Simulation summary

Compound & Space group & Functional & Result \\
\hline
monoclinic Hg3ReF6 & #12 & r2SCAN+rVV10 & first-neighbor distance r(Re–F) 1.88 Å; nearest-neighbour spacing d(Hg–Hg) 2.90 Å \\
Sr2AuZn7 & P-4m2 & r2SCAN & nearest-neighbour spacing d(Zn–Zn) 2.56 Å; first-neighbor distance r(Au–Zn) 2.60 Å; first-neighbor distance r(Sr–Zn) 3.35 Å \\
La5RuSn2 & Pbam & r2SCAN & imaginary part of the interband dielectric function at 3 eV 14; imaginary part of the interband dielectric function at 5 eV 8.4 \\
orthorhombic PtTe2 & #62 & r2SCAN+rVV10 & number of electrons in occupied 5d states per Pt atom 8.8; band center ε_5d − EF of occupied Pt states -4.21 eV; number of electrons in occupied 5s states per Te atom 1.9; band center ε_5s − EF of occupied Te states -12.02 eV; number of electrons in occupied 5p states per Te atom 4.1; band center ε_5p − EF of occupied Te states -3.93 eV \\
RbNiVO4 & R-3 & r2SCAN+U & conduction-band density-of-states effective mass 11 m₀; 300 K effective density of conduction-band states NC 8.7e+20 cm⁻³; energy separation to the next conduction band of the same spin 0.30 eV; hole effective mass mp* 3.3 m₀; valence band DOS mass 6.9 m₀; hole effective density of states (Nv) at 300 K 4.5e+20 cm⁻³ \\
orthorhombic Sc2NiGa2 & #38 & r2SCAN & first-neighbor distance r(Ni–Ga) 2.42 Å; first-neighbor distance r(Sc–Ni) 2.71 Å; first-neighbor distance r(Sc–Ga) 2.77 Å \\
monoclinic SrCaYRuO6 & #7 & HSE06 & computed direct gap Eg^dir 2.82 eV \\
monoclinic C8H12Br2Se & #15 & r2SCAN+rVV10 & average partial charge on carbon by Bader partitioning -0.02 e; average partial charge on hydrogen by Bader partitioning 0.04 e; average partial charge on selenium by Bader partitioning 0.15 e; average partial charge on bromine by Bader partitioning -0.23 e \\